Simulation summary

When an O atom (bonded to 2 In and 1 Ga; 1.51 Å from the defect) at an O vacancy holding two H (charge +2; as one H on metal and a hydroxyl; the missing O was bonded to 2 In and 1 Zn; nearest metals In at 2.0 Å, In at 2.3 Å, Zn at 2.7 Å, Ga at 3.4 Å and Ga at 3.6 Å) in InGaZnO₄ in the amorphous state is calculated with HSE06 on r²SCAN geometries (remark: such values missed their lab check; a learned potential made the glass; the structure isn't a minimum in HSE06), the C_Q(¹⁷O) is -3.15 MHz.